Computed values

the reaction Si2H6* + I* → SiH3SiH2* + HI* on Si-terminated HfSi(210) (axes b < c < a) by optB88-vdW//rev-vdW-DF2 (remark: the same calculation in rev-vdW-DF2 missed its lab check) => activation barrier from the separately adsorbed reactants 1.46 eV